DFT results

At the r2SCAN+rVV10 level, the tetragonal Cs3PdBr5(201) surface in P4/mbm shows a γ_surf of 0.2 J/m2.
At the r2SCAN, quasi-harmonic to first order level, FePO4 in Cmcm shows a mean linear thermal expansion coefficient at room temperature from r2SCAN of 9.1 ×10⁻⁶ K⁻¹, a mean αL (r²SCAN, 300–1000 K) of 10.5 ×10⁻⁶ K⁻¹, a mode-averaged Grüneisen parameter at room temperature calculated with the r²SCAN functional of 1.07 and an isochoric temperature derivative of pressure at room temperature from r2SCAN of 2.67 MPa/K.
Measurements on IrSbS (pyrite type, P213) find a density of 10.45 g/cm³ (298 K, ordered, X-ray density). At the r²SCAN level, orthorhombic IrSbS in Pca21 shows a theoretical density of 10.25 g cm⁻³, an energy above the lowest-energy combination of other phases of -108 meV atom⁻¹ and an energy of cohesion of 4.79 eV/atom.
At the r²SCAN level, monoclinic Y2NiGe in P21/m shows a theoretical density of 5.90 g cm⁻³, an energy above the lowest-energy combination of other phases of 35 meV atom⁻¹, an energy of cohesion of 4.92 eV/atom and a density of states at the Fermi level of 0.26 per eV per atom.
According to r2SCAN+rVV10, orthorhombic ZnSb in Pbca has a magnetization M of 0.0 μB/atom.
According to r2SCAN, with faces that a learned potential relaxed and DFT didn't, tetragonal Sr3Ru2O7 has an E_form of a 5 nm particle from MLFF-relaxed slabs not re-relaxed in DFT of -2.099 eV/atom.
At the r²SCAN level, trigonal Zr2In2N in P-3m1 shows a mean atomic volume of 19 Å³/atom.
According to the study of doping limits (r2SCAN+rVV10, against HSE06's band edges), Al2GeTe in I-42d has an n-type pinning energy below the CBM of 0.263 eV and a Fermi-level limit for hole doping, measured upward from the top of the valence band of 0.22 eV.